{"formula": "aqueous [TiO(C3H3O4)(H2O)3]⁺", "case": "distorted octahedral, singlet, ligand bound by 2 carboxyl O, protonated at carboxyl O; ligand, in any protonation state: malonate", "xc": "ωB97M-V/SMD//B3LYP-D4 with no outer waters", "smallest Ti–O_carboxyl WBI": 0.16, "highest WBI among the bonds from Ti to the ligand's carboxyl O atoms": 0.58, "Ti–O(oxo) WBI": 2.04, "minimum titanium–water Wiberg bond index": 0.35, "highest Wiberg bond index (WBI) between Ti and a coordinated water molecule": 0.38}